DFT results

crystal  space group  case  experimental value  functional  remark  formation energy from the elements [eV atom⁻¹]
SnCdAg2S2Se2  P1  -  -  PET-OMAD-S (machine-learned potential)  -  -0.29
Ag3LiCl4  I-42m  -  -  PBEsol  -  -0.77
AlMn3Cr2  P4/mmm  -  -  PBEsol  -  -0.16
BaPtAl2  R3m  -  -  HSE06  doubtful: it includes the strain energy of another functional's geometry  -0.80
BiTe2  C2/m  sheet, 1 layer  -  r²SCAN+D3(BJ)  -  -0.03
Al4Si  I4/m  -  -  TM  doubtful: it includes the strain energy of another functional's geometry  0.04
Nb7C3N4  P-6m2  -  -  r²SCAN+rVV10  -  -0.95
ZrMgN2  Pnma  -  -  r2SCAN  -  -1.57
AgCl  P42/mnm  -  AgCl (Fm-3m): formation enthalpy = -127.1 kJ/mol (298 K)  HSE06  doubtful: it includes the strain energy of another functional's geometry  -0.59
CdZn3Ca4Ba4  Cm  -  -  r2SCAN  -  -0.16
NbS2H  R3m  -  -  r²SCAN+D3(BJ)  -  -1.05
Sn2Pd4YMg  R-3m  -  -  r²SCAN+SOC  doubtful: it includes the strain energy of another functional's geometry  -0.76
L12 Pt3Cr  Pm-3m  -  -  SevenNet-0 (machine-learned potential)  -  -0.25
CdMgSSe  P4/mmm  -  -  PET-OMAD-S (machine-learned potential)  -  -0.91
LaB2C2  P4/mbm  -  -  PBEsol  -  -0.48
Mg2CaAsP  Cmmm  -  -  HSE06  -  -0.85
Co5Ir2Ru3  P3m1  -  -  PBEsol  -  0.09
CuZr4Mg  P4/mmm  -  -  TM  doubtful: it includes the strain energy of another functional's geometry  -0.05
MoZr2Ge6  C222  -  -  PBEsol  -  -0.49
CuGe2As3  Cc  -  -  vdW-DF2  doubtful: it includes the strain energy of another functional's geometry  0.06
Eu2Se3S  Imm2  -  -  r2SCAN  doubtful: it includes the strain energy of another functional's geometry  -1.53
As9Se4S2  P-1  -  -  r²SCAN+D3(BJ)  -  -0.03
Ni7Pt4Fe5  Pmmm  -  -  r2SCAN  -  -0.24
AgAlSe2O8  C2/m  -  -  LDA  doubtful: it includes the strain energy of another functional's geometry  -1.25